Calculated properties

At the ωB97M-V/SMD//B3LYP-D4 level, the aqueous cleavage of the Si-H bond of Si(GeH3)F2-H (a cluster model of SiGe) by OH⁻ (3 further explicit waters, etchant at 1 mol/L, associative path) (remark: this method missed its lab check; another path, with a much lower barrier, may be taken instead) shows a gas-phase electronic part of the Gibbs energy barrier at 25 °C of 93.4 kJ/mol, a continuum solvation part of the Gibbs energy barrier at 25 °C of -5.1 kJ/mol, a zero-point part of the Gibbs energy barrier at 25 °C of -13.5 kJ/mol, a thermal enthalpy part of the Gibbs energy barrier at 25 °C of -2.9 kJ/mol and an entropic (-TΔS) part of the Gibbs energy barrier at 25 °C of 3.6 kJ/mol.
At the ωB97X-D3(BJ) level, gaseous Se(vinyl)Cl (name: chloro(vinyl)selenium) shows a Hirshfeld charge on the Se atom of 0.13 e, a Hirshfeld charge on the vinyl ligand of -0.05 e and a Hirshfeld charge on the Cl atom of -0.08 e.
At the r2SCAN meta-GGA level, the 16 O atoms (those within 4 Å of the defect) at an O vacancy holding one H (charge -1; as H on metal; the missing O was bonded to 2 In, 1 Ga and 1 Zn; nearest metals In at 1.9 Å, Ga at 1.9 Å, Zn at 2.0 Å, In at 2.7 Å and Ga at 3.6 Å) in amorphous InGaZnO₄ quenched at 270 K/ps (remark: not checked against measurements; a learned potential made the glass; it may ionize in a larger cell; metals trap two of the electrons, and in HSE06 such forms are almost never as stable as charge +1; without the cell's charged background, about 0.2 eV higher per unit of positive charge) shows a mean initial-state O 1s binding-energy shift (relative to the same atoms without the defect) of -0.08 eV.
At the r²SCAN+rVV10 level, the reaction HfCl4 → HfCl3* + Cl* (dissociative adsorption) on bare wurtzite ZnO(10-10) (1.34 nm² cell) (remark: this method missed its lab check on barriers) shows an activation barrier (from the adsorbed state) of 0.39 eV, a transition-state energy (relative to the separated reactants) of -3.66 eV and a reverse barrier of 0.16 eV.
At the r2SCAN meta-GGA level, an O atom (neighbours Ga at 1.86 Å (which has 4 O), Ga at 1.90 Å (4 O), In at 2.26 Å (6 O); 2.5 Å from the defect) at interstitial H (charge -1; as H on metal; nearest metals Ga at 1.7 Å, Ga at 1.7 Å, Ga at 2.8 Å, Ga at 3.1 Å and Zn at 3.3 Å) in amorphous indium gallium zinc oxide with an atomic ratio of In:Ga:Zn = 2:1:1 (remark: such values missed their lab check; a learned potential made the glass; usually not the lowest form at this charge) shows a quadrupole coupling C_Q of ¹⁷O of 4.66 MHz and a field-gradient asymmetry η of 0.30.
According to scalar-relativistic PBE0, the isolated neutral Y–La diatomic system (lowest potential curve found, separated-atom asymptote set to zero) (remark: not checked against measurements) has an interaction energy (2.4 Å apart) of -1.358 eV.
At the RPBE ΔSCF on r²SCAN+rVV10 geometries level, a surface Ti atom (bonded to 5 N, and to C of the adsorbate; level with the adsorbate-free surface's top heavy atom) beside intact adsorbed acetylacetone (enol) on clean TiN(100) surface (adsorbed at an areal density of 0.86/nm²) (remark: its lab check passed, but had no case like this; its calibration, in a metal, may not carry over) shows a core-level Ti 2p3/2 binding energy (from the Fermi level, calibrated to one measured line) of 454.90 eV.
According to rev-vdW-DF2, SiCl(CH₃)₂(ads) on Ni(111) (remark: this method missed its lab check) has a formation energy (against CH4(g), SiH4(g), HCl(g) and H2(g)) of -1.73 eV.
According to optB88-vdW//rev-vdW-DF2, *CH₂CHCHCH₂ + *O → *CH₂CHCCH₂ + *OH on Mo(110) (remark: the same calculation in rev-vdW-DF2 missed its lab check) has an activation barrier from the separately adsorbed reactants of 1.43 eV.
According to rev-vdW-DF2//r²SCAN+rVV10, an inhibitor layer of (dimethylamino)trimethylsilane (bound by SiMe3(NMe2) → SiC5H14N* + ½ H2) on clean Co(0001) surface (surface cell area 1.47 nm²) (remark: r2SCAN+rVV10 missed its lab check on layers' densities and losses) has a reaction energy per added molecule (from 0 to 0.7 per nm²) of -0.63 eV, a reaction energy per added molecule (from 0.7 to 1.4 per nm²) of -0.45 eV, a reaction energy per added molecule (from 1.4 to 2 per nm²) of -0.36 eV and a reaction energy per added molecule (from 2 to 2.7 per nm²) of 0.55 eV.
At the ωB97X-D3(BJ) level, gaseous Ta(NH2)2⁺ (triplet, cation of: diamidotantalum) (remark: a ground state's spin is unsure) shows a Ta-N distance (center to ligand) of 1.913 Å and a N-Ta-N angle of 120 degrees.
According to optB88-vdW//rev-vdW-DF2, *RhF₄ → *RhF₃ + *F over Rh(111) (remark: this method puts whole depositions too far uphill) has a reaction energy (each species adsorbed separately) of 0.23 eV.